{"compound": "aluminum nitride", "system": "N–B defect pair (N(i)–B(Al)), charge +3, Cs symmetry", "method": "HSE06 at r2SCAN's lattice", "remark": "the structure may be metastable in r2SCAN", "minimum N-N bond distance at the defect site [Å]": 1.271, "average distance between the defect B atom and 3 neighboring N atoms [Å]": 1.460}